Computed values

HSE06 gives an O vacancy near the interface of SiO2 on 4H-SiC(11-20) (2.0 Å into the amorphous SiO2 from interface 1, at a site bonded to 2 Si) (remark: one site in one model; one charge is only metastable; this method missed its lab check) a transition level above valence band of 4H-SiC (+1/0) of -0.03 eV, a transition level below conduction band of 4H-SiC (+1/0) of 3.17 eV, a transition level above valence band of amorphous SiO2 (+1/0) of 2.33 eV and a transition level below conduction band of amorphous SiO2 (+1/0) of 5.14 eV.